DFT results

Q: What does r²SCAN with half a core hole give for an O atom (neighbours Ga at 1.85 Å (which has 4 O), Ga at 1.86 Å (4 O), In at 2.13 Å (4 O); 2.95 Å from the defect) at an O vacancy (charge 0; the missing O was bonded to 3 In and 1 Ga; nearest metals In at 1.5 Å, In at 2.1 Å, Ga at 2.5 Å, In at 2.8 Å and Ga at 3.5 Å) in a-InGaZnO4 (1 eV broadening, energy scale calibrated to ZnO's measured peak) (remark: not checked against measurements; a learned potential made the glass)?
A: The σ_peak (O K-edge absorption, 1st of 4 peaks) is 1.06 Mb, the O K-edge XAS peak cross-section (peak 2 of 4) is 1.15 Mb, the σ_abs at the 3rd of 4 O K-edge peaks is 0.73 Mb and the O K-edge NEXAFS peak height (absolute cross section, 4th of 4 peaks) is 0.49 Mb.

Task: estimate the HSE06 on r²SCAN geometries result for an O atom (bonded to 3 Ga at 1.81 to 1.93 Å) (the higher in coupling of 2 such) in amorphous In-Ga oxide (In:Ga = 1:5) (defect-free, quenched sample 2) (remark: such values missed their lab check; a learned potential made the glass).
Answer: ¹⁷O quadrupolar coupling constant C_Q 5.38 MHz

Task: estimate the r²SCAN on r²SCAN+rVV10 geometries result for an unsupported (-111) nanosheet comprising 6 cationic layers of m-HfO2 (P21/c) (bare, doped with 2 La for Hf and 1 O vacancy per 44 Å² cell, dopants in the second cation layer) (remark: the same calculation in r2SCAN+rVV10 missed its lab check).
Answer: E_seg(La) relative to mid-slab sites (negative if the segregated site is preferred) -0.246 eV per La

Q: What does ωB97M-V//r²SCAN+rVV10 give for HfCl4 adsorbed on a full inhibitor layer of trimethoxy(phenyl)silane (bound by SiPh(OMe)3 + H* → SiC8H11O2* + CH4O; 2.1 per nm²), less one molecule per cell, on amorphous SiO2 surface bearing 4.1 OH groups per nm² (1.45 nm² cell) (remark: not checked against measurements; one patch of a glass that a learned potential made; the reference layer relaxed to a lower form; the slab has a lower form)?
A: The molecular E_ads, negative for exothermic adsorption is -1.45 eV.

Q: What does r²SCAN give for a Ga atom (bonded to 4 O; to 5 O without the defect; 3.57 Å from the defect) at an O vacancy (charge +2; the missing O was bonded to 1 In and 2 Ga; nearest metals Ga at 1.7 Å, Ga at 2.1 Å, In at 2.8 Å, Zn at 3.0 Å and Ga at 3.4 Å) in a-In–Ga–Zn–O with cation ratio In:Ga:Zn = 1:4:1 (remark: not checked against measurements; a learned potential made the glass; without the cell's charged background, about 0.2 eV higher per unit of positive charge; with the core hole its sign may differ)?
A: The initial-state Ga 1s binding energy relative to the average for gallium in the defect-free film is 0.05 eV and the ΔEB(Ga 1s, initial state) with respect to the same site in the defect-free cell is 0.20 eV.

Task: estimate the harmonic transition-state theory on rev-vdW-DF2 result for the surface reaction AlHBr_ads → AlBr_ads + H_ads on single-crystal Mo(110) (remark: this method missed its lab check on barriers; a bond is so stretched that an adsorbate may be little more than its pieces).
Answer: lg(k_fwd/s⁻¹) at 200 °C 11.9, lg(k_fwd/s⁻¹) at 300 °C 12.1 and lg(k_fwd/s⁻¹) at 400 °C 12.3

Q: What does r²SCAN+rVV10//rev-vdW-DF2 give for the surface reaction CH3C(CH)OH_ads → CH2C(CH)OH_ads + H_ads on single-crystal Cu(111) (remark: the same calculation in rev-vdW-DF2 missed its lab check)?
A: The activation energy (Ea) relative to the adsorbed reactant state is 1.25 eV.

Task: estimate the ωB97X-D3(BJ) result for gaseous GeCl3(dmp)⁻ (doublet, anion of: trichloro(3-dimethylaminopropyl)germane).
Answer: angle C-Ge-N 78 deg, smallest chlorine–germanium–chlorine angle 96 deg, largest ∠Cl–Ge–Cl 161 deg, smallest angle subtended at germanium by its chlorine and nitrogen neighbours 83 deg and max. bond angle Cl-Ge-N 176 deg